Computed values

rev-vdW-DF2 predicts that *CH3C(C)CH → *CH2C(C)CH + *H over Ru(10-15) (remark: not checked against measurements) has a reaction energy with each species adsorbed separately of 0.26 eV.

r2SCAN+rVV10 predicts that the etch step *Mo + *O → MoO(g) (the Mo is an adatom, and takes O from the terrace) on Mo(110) at a terrace loading of 0.9 O/nm² (surface area of 1.12 nm² per cell) (remark: not checked against measurements; the open-shell product is less sure) has a ΔE_rxn including desorption of the products of 6.62 eV and an energy of the desorbed gaseous product relative to its adsorbed state of 6.17 eV.